LDA+SOC predicts that SrCaSb in I4/mmm (at p = 6 GPa) has a calculated band gap of 0.00 eV.

HSE06 hybrid DFT predicts that Be3HgTe4 in P-43m has an energy of formation of -0.38 eV/atom.

rev-vdW-DF2 predicts that Sb4Se3 in R-3m (under uniaxial strain of -1% in the [1-100] direction) has an energy relative to the unstrained cell of 0.504 meV/atom and a uniaxial stress, positive in tension of -0.538 GPa.

r2SCAN meta-GGA gives SrGeP2 in I-42d a mean electron mass of 0.39 m_e.

r2SCAN meta-GGA gives NbRu2Al in Fm-3m (+1.5% biaxial strain in the (001) plane, other dimensions held) a lowest optical phonon at the zone centre (negative if imaginary) of 189.2 cm⁻¹.

EAM (force field) gives WFe2Ni in P4/mmm (at p = 5 GPa) (remark: doubtful: it relaxed to a cell whose proportions differ from the given one's by over 8%; without LO-TO splitting) a top optical phonon of 326 cm-1.

r2SCAN+rVV10 gives SrGe2I6 in C2/m an energy of formation of -1.10 eV/atom.

r2SCAN meta-GGA gives wurtz-stannite Cu2CdSiS4 (at p = 7.5 GPa) a longest distance from Cd to its first shell of neighbours of 2.494 Å and a change in volume of -7.472 %.

HSE06 hybrid DFT predicts that In5N2PSb2 in Cm has a density of states within about 0.4 eV of the Fermi level of 0.061 states/eV per atom.

PET-MAD-S 1.6 (machine-learned potential) gives NaCuZnSnSe4 in I-4 a lowest optical phonon at the zone centre (negative if imaginary) of 50.00 cm⁻¹.

PBEsol+D4 gives CsKH2 in R3m a static permittivity of 7.9.

DFT-LDA predicts that Tl2H2I3Br in Fmm2 (+1% (001) biaxial strain) has a volume of 28.8 Å³/atom.

vdW-DF-C09 predicts that Ruddlesden–Popper Cs3Cd2Cl7 has a volume of 29.7 Å³/atom.

GGA-PBEsol predicts that Pd4Zn2GaSn in P4/mmm (remark: without LO-TO splitting) has a top optical phonon of 205 cm-1.

MACE-MPA-0 (machine-learned potential) gives Hf5Mg in P4/mmm (remark: without LO-TO splitting) a top optical phonon of 218 cm-1.

vdW-DF3-opt1 predicts that TaIr in P4/mmm (remark: without LO-TO splitting) has a top optical phonon of 177 cm-1.